Computed values

formula; case; theory; remark; reactive adsorption energy from the gas (negative if exothermic) [eV]
HCOOH/Si(100)-(2×1)-H (one H bonded to each dimer atom); coverage 0.85 per nm², reacted: CH3O2 (with H from the surface, on Si); rev-vdW-DF2//r2SCAN+rVV10; "not checked against measurements; other products may be lower"; -1.01
SiH(NMe2)3 adsorbed on dried amorphous SiO2, with strained, exposed Si and 1.4 free OH per nm²; coverage 0.69 per nm², reacted: split into SiC4H13N2 (on O) and C2H6N (on Si), 1 Si-N bond opened; rev-vdW-DF2//r2SCAN+rVV10; "the same calculation in r2SCAN+rVV10 missed its lab check; one small patch, and a learned potential made the glass; the surface is metastable, as it has a lower form; other products may be lower"; -3.35